Simulation summary

PBEsol on HSE06 geometries gives Mn on Ga's site next to Sc on Ga's site in wurtzite GaN (P63mc) (charge -1, spin 5/2, about Cs symmetry, nucleus: Ga with 4 N at 1.90 to 1.96 Å, 3.19 Å from the atom with the most spin, mean of 2 alike) (remark: the isotropic part lacks core polarization) an isotropic ⁶⁹Ga hyperfine coupling a of 12.7 MHz and an axial ⁶⁹Ga hyperfine coupling b (A∥ = a + 2b) of 0.59 MHz.